Simulation summary

| Crystal | Space group | Method | Enthalpy of formation [eV per atom] |
|---|---|---|---|
| O16 Re1 Tc3 Tl2 | I4̄, #82 | r2SCAN+rVV10 | -1.39 |